First-principles data

## HfO₂ (P4₂/nmc), N_O, growth conditions chosen to minimise the dopant's formation energy, chemical potentials of -1.03 eV (N) and -3.99 eV (O) referenced to the elements
r2SCAN with HSE06 band edges results
remark: an unsure finite-size correction; not checked against measurements
E_f(q = +5, EF = E_VBM): -7.55 eV

## a Ru vacancy in a stack of amorphous HfO2 between Ru(0001) electrodes, in the electrode's outer plane at interface 1, at a site bonded to 1 Hf + 9 Ru, 10.5×10¹³ per cm²
LAK results
remark: one site in one model; only its sign was checked against measurements
ΔΦe, positive for increasing effective work function: -0.10 eV

## lone W adatom on the Ni-alloyed Ru(0001) surface, with Ni in 25% of top-layer sites
r2SCAN+rVV10 results
remark: not checked against measurements; the added element's arrangement is assumed
hopping diffusion barrier E_hop along the lowest-barrier direction: 0.837 eV

## wurtzite AlN with Mg on 16.7% of the cation sites and Si on 16.7% of the cation sites, (0001) film at 0% biaxial strain, one quasi-random Al32Mg8Si8N48 cell, single domain
r2SCAN+rVV10 results
clamped-ion piezoelectric constant e33: -0.42 C/m²
internal-strain term of e33: 1.86 C/m²
clamped-ion elastic stiffness C33: 466 GPa

## product complex of the gas-phase protolysis CoCp2 + N2H4 → Co(NH2NH)Cp + CpH, spin-1/2 state
ωB97X-D3(BJ) results
H-C bond distance (bond that forms during the reaction): 1.11 Å
Mayer bond order (MBO) of the H–C bond created during the reaction: 0.90

## the first transition state in the aqueous cleavage of the Ga-O bond of Ga(OH)2(H2O)-OGa(OH)2(H2O) (a cluster model of Ga2O3) by HF2⁻ with NH4⁺, 3 further explicit waters, etchant at 1 mol/L, its parts already together, a path on which the metal first binds the new group; at this point: Ga-F forms
B3LYP-D4/C-PCM results
internuclear distance of the scissile Ga–O bond to the leaving group: 1.903 Å
magnitude of the imaginary vibrational frequency: 108 cm^-1
incipient Ga–F bond length: 2.488 Å
angle between the incoming and leaving groups at the reaction center: 82 deg

## Pd_Ti defect 4.7 Å beneath the Si-terminated (111) surface of C54-TiSi₂, a < b < c setting
rev-vdW-DF2 results
remark: the clean surface is partly reconstructed
vertical position of Pd above the clean surface's outermost atoms: -4.79 Å
distance of Pd from the ideal lattice position: 0.10 Å
shortest Pd–Si distance: 2.53 Å
QTAIM charge of Pd: -0.63 e
max. host atom displacement: 0.16 Å

## gaseous Al(CH3CH(CH3)O)(CH3)(NH2)
ωB97X-D3(BJ) results
molecular dipole moment: 1.42 D

## Hf(HBr)NBr₃ adsorbed on the Hf/N termination of HfN(100)
rev-vdW-DF2 results
remark: this method missed its lab check; the program warned about an electronic state
ΔE_form (ref. Hf(s), HBr(g), NH₃(g), H₂(g)): -8.83 eV

## GaSb (F4̄3m), γ-line for a rigid shift of 1/2[11̄0] on the (111) plane, glide-set slip
r2SCAN meta-GGA results
magnitude of the slip vector: 4.336 Å

## hydroxylated (0001) surface of wurtzite ZnO with 5.6 bridging OH groups per nm², surface O atom (bonded to H and 2 Zn; accepting an H bond from O; 0.2 Å above the adsorbate-free surface's top heavy atom) beside reacted EtSH (split into C2H5S (on Zn) and H (on O)), coverage = 0.92/nm2
r2SCAN ΔSCF on r2SCAN+rVV10 geometries results
remark: its lab check passed, but had no case like this; the slab has an unscreened polarization field; other products may be lower
O 1s core-level shift from the substrate line (final-state part only): 1.07 eV

## bare W(110), full inhibitor layer of butylamine (bound by BuNH2 → C4H10N* + ½ H2), 1.48 nm² cell, 6.1 molecules per nm²
r2SCAN+rVV10 results
remark: this form may be reached only by further steps
Φ: 2.66 eV

## low-density amorphous structure of InGaZnO₄ at 4.75 grams per cubic centimetre, In atom (bonded to 5 O at 2.07 to 2.27 Å), non-defective cell, melt-quench realization 3
r2SCAN with semicore states results
remark: such values missed their lab check, which had only other elements; a learned potential made the glass
¹¹⁵In quadrupolar coupling constant C_Q: -235 MHz

## gaseous Ru(EtCp)⁺, singlet, cation of: (ethylcyclopentadienyl)ruthenium
ωB97X-D3(BJ) results
Hirshfeld charge on Ru: 0.60 e
Hirshfeld partial charge on the C5H4Et ligand: 0.40 e

## anatase TiO₂(001) with 4.7 terminal OH groups per nm², hydroxylated, etch step HCl(g) → Cl (on 1 Ti) + H (on 1 O) (HCl splitting its H-Cl bond, starting over Ti and O), periodic surface cell, 1.28 nm² in area
HSE06-D3(BJ)//r2SCAN+rVV10 results
remark: not checked against measurements
activation energy Ea, referenced to the adsorbed state: 0.23 eV
saddle-point energy relative to the separated reactants: -0.09 eV
energy barrier for the back reaction: 0.36 eV
highest overall barrier between any state and a later state on the energy profile: 0.23 eV

## β-Ga₂O₃, nearest-neighbor V_O–Mg_Ga pair, charge 0, spin 1/2, on the O site with 3 Ga at a mean 1.91 Å and the Ga site with 6 O at a mean 2.00 Å, about C1 symmetry, nucleus: O with 4 Ga at 1.87 to 2.07 Å, 1.87 Å from the atom with the most spin
r2SCAN on HSE06 geometries results
remark: this charge is never the stable one
¹⁷O CQ: -2.42 MHz
Voronoi atomic spin population ρ: 0.041 electrons

## Si2ON2 (Cmc21), Ru on Si's site
DD-RSH-CAM results
shortest Ru–N bond length, q = -4: 2.07 Å
ruthenium displacement from the lattice site in the -4 charge state: 0.69 Å

## α-cristobalite SiO2(101) with 4.9 single silanols per nm², reaction O-Mo(NtBu)2(NMe2)* + H → O-Mo(NtBu)2(NMeCH2)* + H2 (hydrogen abstraction by a radical; following O-H* + Mo(NtBu)2(NMe2)2 → O-Mo(NtBu)2(NMe2)* + HNMe2; the grafted Mo is bonded to one O of the surface), 1.63 nm² cell
r2SCAN+rVV10 results
remark: not checked against measurements; no saddle was found
barrier height with respect to the start of the path: 0.00 eV
overall activation energy, largest rise from any state to a later one, with desorption included: 0.05 eV

## splitting of a free MnH(CO)₃ molecule into neutral Mn(CO)₃ and H fragments
r2SCAN-D4//ωB97X-D3(BJ) results
remark: not checked against measurements; a ground state's spin is unsure
bond strength (BDE, 0 K): 2.46 eV

## CH₃CO* dissociation to CH₂CO* + H* on Zn/Ir(111) with 15.5 Zn atoms/nm², slab area 1.03 × 10⁻¹⁴ cm² per cell
harmonic transition-state theory on RPBE//rev-vdW-DF2 results
log₁₀ of the forward rate constant kf (s⁻¹) at 200 °C: -6.4
log₁₀ of the forward rate constant kf (s⁻¹) at 300 °C: -3.1
log₁₀ of the forward rate constant kf (s⁻¹) at 400 °C: -0.8
common logarithm of the rate constant of the back reaction in s⁻¹ per site, at 300 °C and unit coverages: 8.6

## Al at the [11̄0]-tilt Σ11 (113) symmetric grain boundary in fcc Cu, segregant areal density 1.18 nm^-2
DFT (PBEsol) results
remark: the same calculation in r2SCAN missed its lab check
minimum segregation energy over all sites, relative to the most stable bulk Cu site (negative if bound): -0.12 eV

## interstitial H atom in the vicinity of the a-Al₂O₃/a-InGa₃Zn₂O₈ interface, on the a-InGa₃Zn₂O₈ side, 0.6 Å from interface 1, bonds: 1 O at charge +1, 1 Ga and 1 Zn at charge -1
TASK results
remark: one site in one model; the H stays a proton, with its electrons on the stack's own atoms; not converged with the cell's size; its depth differs with its charge; the same calculation in HSE06 missed its lab check
effective electron correlation energy, U_eff, of the defect in charge state 0: -4.16 eV

## a shorted capacitor of polar (Pca21) Hf0.5Zr0.5O2 (001) between Mo(110) electrodes, 8 cation planes thick, ordered alloy, bcc Mo strained to fit the film, abrupt single-domain model, polarization counted from cubic fluorite, with 1/2 O removed and 1/2 N added for each outermost cation at its top interface, polarized away from the top interface
TASK on r2SCAN+rVV10 geometries results
remark: the same calculation in HSE06 missed its lab check
conduction-band offset from the electrode Fermi level (P away from the interface): 1.82 eV
electron Schottky barrier height with polarization pointing toward the interface: 1.75 eV
EF − EV at the interface that the polarisation points away from: 3.52 eV
φBp at the interface where P points from the film into the electrode: 3.59 eV

## previously adsorbate-free (100) face of MgO loaded with 0.7 HCl per square nanometer, reaction HCl(g) → HCl(surface, split or whole), periodic surface cell, 1.41 nm² in area
RPBE//r2SCAN+rVV10 results
remark: not checked against measurements
ΔEr averaged over coverage from 0 to this value: -0.81 eV

## zinc-blende BP, Be_B, defect charge -1, carrier-phonon scattering not included
PBEsol (partly with r2SCAN force constants) + T-matrix and Boltzmann transport results
remark: the same calculation in r2SCAN missed its lab check on dopants that give free carriers
threshold defect concentration (10% decrease in lattice thermal conductivity κ_lat, 300 K): 1.9e+19 cm^-3
threshold defect concentration (50% decrease in lattice thermal conductivity κ_lat, 300 K): 3.2e+20 cm^-3

## CCO* dissociation to C2* + O* at the (111) surface of nickel
r2SCAN+rVV10//rev-vdW-DF2 results
remark: not checked against measurements
reaction energy at infinite separation of the adsorbed species: 0.28 eV

## TiI4 adsorbed on N/Ti-terminated TiN(100)
detailed balance with unit sticking on rev-vdW-DF2 results
remark: this method missed its lab check on binding energies; an adsorbed state has a lower form, perhaps behind a barrier
base-10 logarithm of the desorption rate constant in s⁻¹ at 200 °C: -2.7
base-10 logarithm of the desorption rate constant in s⁻¹ at 300 °C: 0.7
base-10 logarithm of the desorption rate constant in s⁻¹ at 400 °C: 3.0

## NbF₅ + SiCl₃ → NbF₄ + SiCl₃F reaction with all species adsorbed on Si-terminated NbSi₂(101̄2)
r2SCAN+rVV10//rev-vdW-DF2 results
remark: this method puts whole depositions too far uphill
reaction energy at infinite separation of the adsorbed species: -0.23 eV

## gaseous Pt(C2H4)(CO)2, name: dicarbonyl(ethylene)platinum
binary-encounter-Bethe (BEB) theory on Hartree-Fock orbitals with an ωB97M-V threshold results
remark: not checked against measurements; Hartree-Fock's electronic state may differ from DFT's
maximum total ionisation cross section by electron impact: 15.8 Å²
electron kinetic energy at the ionisation cross-section peak (E_peak): 84 eV

## 3C polytype of SiC (F-43m) in which arsenic substitutes for 0.926% of the carbon atoms (4.5×10²⁰ dopants per cm³), periodic dopants in the neutral charge state, lattice vectors of the r2SCAN-relaxed undoped host, spin-orbit effects omitted
TASK on r2SCAN geometries results
remark: not checked against measurements
zone-folding-corrected Fermi velocity ratio vF(doped)/vF(undoped band): 1
spectral weight retained by the unfolded band at EF: 88 %
As character of the band at the Fermi surface: 1.4 %
projected weight of the undoped band on the atom to be replaced, at the Fermi surface: 0.3 %

## F⁺ loss from the rearranged gas-phase RuO₃F₂⁺ ion to give RuO₃F
ωB97M-V//ωB97X-D3(BJ) results
remark: not checked against measurements; the double hybrid and the other functionals disagree; unsure, as CCSD(T) disagrees
ΔE_diss(0 K): 9.11 eV

## one N atom on free-standing pristine graphene, at the transition state for passing through
rev-vdW-DF2 on r2SCAN+rVV10 geometries results
remark: bonds of the sheet break open; the spin state depends on the k-mesh
net spin moment: 0.70 μB